Calculated properties

When CsI2 (C2/m) (+4.5% shear strain between [010] and [100]) is calculated with PBEsol (remark: without LO-TO splitting), the highest phonon wavenumber at q = 0 (without LO–TO splitting) is 160 cm^-1.